{"formula": "orthorhombic Na3AgS2", "sg": "#72", "case": "gap: HSE06, wavelength: 2000, thickness: 500", "xc": "r²SCAN+rVV10 with independent particles and HSE06's gap, at 2000 nm", "remark": "on HSE06's gap", "refractive index n (λ = 2000 nm)": 2.00, "birefringence value (Δn) at λ = 2000 nm": 0.056}